Computed values

Crystal, Symmetry, System, Functional, Average volume per atom [Å³ per atom]
rhombohedral GaAl3As3Bi, R3m, -, DFT-PBEsol, 25
CoAgGe2, Pmn21, at 3 GPa, DFT-PBEsol, 15
monoclinic In2GaAlO6 (indium gallium aluminum oxide), Cm, +2% biaxial strain in the (001) plane, MACE-MPA-0 (machine-learned potential), 13
hexagonal Li-Cu-Ga compound Li6CuGa, P-6m2, -, DFT (LDA), 15
In4PN3, P-43m, -, DFT-PBEsol, 18
Pt4Au3, R3m, +3% uniaxial strain along [0001], EAM (force field), 17
cubic ordered Si0.5Sn0.5, Fm-3m, -0.75% biaxial strain in the (001) plane, GFN1-xTB (tight binding), 19
cubic BaCaZr2O6 (barium calcium zirconium oxide), Fm-3m, -, rigid-ion Morse (force field), 14
monoclinic Ta3CN2, C2/m, -1% uniaxial strain along [100], PET-OMAD-S (machine-learned potential), 11
orthorhombic Au-Cu-Sn compound AuCuSn8, C222, +0.5% biaxial strain in the (001) plane, DFT-PBE, 26
SrBaTi2O6, P4/mmm, +1% biaxial strain in the (001) plane, DFT-PBEsol, 12
orthorhombic HfNiSi2 (hafnium nickel silicide), Pmm2, at 20 GPa, DFT-PBEsol, 13